{"formula": "GaZn2Rh", "sg": "P4/mmm", "case": "neutral Ga vacancy, 32-atom simulation cell, with respect to the elemental phases", "xc": "r2SCAN+rVV10", "remark": "doubtful", "ΔEf [eV]": 0.90}
{"formula": "In3Au2(0001) surface", "sg": "P6_3/mmc", "case": "19.9 Å slab", "xc": "WC", "remark": "doubtful: it includes the strain energy of another functional's geometry", "surface energy γ [J m-2]": 0.75}
{"formula": "BiLi2NaO4", "sg": "Fmmm", "xc": "r²SCAN", "lattice parameter a [Å]": 6.274, "b-axis lattice constant [Å]": 6.272, "c [Å]": 8.729, "density [g/cc]": 5.991, "average nearest-neighbor distance [Å]": 2.119, "average distance between Li and its 6 nearest neighbours [Å]": 2.211}
{"formula": "Zr2Ni4GaSb", "sg": "P-3m1", "case": "(10-10) surface, 3.6 Å film", "xc": "HSE", "N(E) within ~0.2 eV of EF [states/eV per atom]": 0.568}
{"formula": "AlIn2As3(110) surface", "sg": "C222_1", "case": "16.9 Å slab", "xc": "WC", "ionization potential [eV]": 4.63}
{"formula": "Cu8Cr(001) surface", "sg": "I4/mmm", "case": "7.3 Å slab", "xc": "r²SCAN", "net spin moment [Bohr magnetons per atom]": 0.48}
{"formula": "In3Ca", "sg": "P6_3/mmc", "case": "neutral Ca vacancy, 24-atom supercell", "xc": "r2SCAN+SOC", "N(E) within ~0.4 eV of EF [states/eV per atom]": 0.508}
{"formula": "Pt4Ag", "sg": "C2/m", "case": "(110) surface, 7.8 Å film", "xc": "TM", "vacuum work function [eV]": 5.21}
{"formula": "BiZnBaSb(100) surface", "sg": "I4/mmm", "case": "9.1 Å slab", "xc": "HISS", "N(E) within ~0.2 eV of EF [states/eV per atom]": 0.161}
{"formula": "thortveitite-type zinc pyrovanadate", "case": "Co-for-vanadium substitution, doped with 25% cobalt", "xc": "r²SCAN", "lattice parameter a [Å]": 6.218, "b-axis lattice constant [Å]": 8.650, "c [Å]": 4.947, "average of the 4 shortest interatomic distances from the doping site [Å]": 1.741, "relative change in volume per atom [%]": -2.136}
{"formula": "NiFeTi4(010) surface", "sg": "Cmmm", "case": "14.3 Å slab", "xc": "r²SCAN", "remark": "doubtful", "surface energy γ [J m-2]": 1.88}
{"formula": "Ni9PtCo2", "sg": "P4/mmm", "xc": "rMS-RPBEl", "N(E) within ~0.4 eV of EF [states/eV per atom]": 1.102, "DOS spin polarization near EF [%]": -67.53, "largest atomic spin magnetic moment [μB]": 1.936}
{"formula": "Fe4Pt3Ni", "sg": "P4/mmm", "xc": "PBEsol+DMFT", "largest paramagnetic-state d-shell local moment at long times [μB]": 2.487, "maximum equal-time d-shell moment [μB]": 2.755}
{"formula": "NaKRbSb(110) surface", "sg": "F-43m", "case": "11.5 Å slab", "xc": "MS2", "computed smallest valence-to-conduction band gap at the same k-point [eV]": 0.642}
{"formula": "ZrHfCN", "sg": "P3m1", "case": "S-for-N substitution (site 1 of 3), sublattice concentration 1/9", "xc": "HSE", "N(E) within ~0.4 eV of EF [states/eV per atom]": 0.194}
{"formula": "Ni2PdPt2Fe5(110) surface", "sg": "P4/mmm", "case": "5.6 Å slab", "xc": "r²SCAN", "remark": "doubtful: it includes the strain energy of another functional's geometry", "surface energy γ [J m-2]": 2.19}
{"formula": "CuY5Te4", "sg": "I4/m", "xc": "vdW-DF3-opt1", "computed band gap Eg [eV]": 0.00}
{"formula": "La10Ge3As3", "sg": "P31m", "case": "neutral La vacancy (next to 3 As, 3 Ge and 8 La), 48-atom supercell", "xc": "HSE", "N(E) within ~0.4 eV of EF [states/eV per atom]": 0.738}
{"formula": "CuAg3(100) surface", "sg": "P4/nmm", "case": "5.7 Å slab", "xc": "r²SCAN", "N(E) within ~0.2 eV of EF [states/eV per atom]": 0.276}
{"formula": "Pt8Cr2V", "sg": "Immm", "xc": "GGA-PBEsol", "compression modulus [GPa]": 220}
{"formula": "Ru2Ti3", "sg": "P4/mmm", "case": "neutral Ti-on-Ru antisite (site 2 of 2), 40-atom supercell", "xc": "BEEF-vdW", "N(E) within ~0.4 eV of EF [states/eV per atom]": 0.727}
{"formula": "CoHfGe2(101) surface", "sg": "P4/nmm", "case": "10.4 Å slab", "xc": "GGA-PBEsol", "N(E) within ~0.2 eV of EF [states/eV per atom]": 0.649}
{"formula": "PbAl11Ru2", "sg": "P1", "case": "far configuration", "xc": "HSEsol+SOC", "remark": "doubtful: it includes the strain energy of another functional's geometry", "E_int of the pair (< 0 for attraction) [eV]": -0.206}
{"formula": "Ga2Al3PSb3As", "sg": "C2", "xc": "HSE", "average distance between As and its 4 nearest neighbours [Å]": 2.483, "average distance between Sb and its 4 nearest neighbours [Å]": 2.632}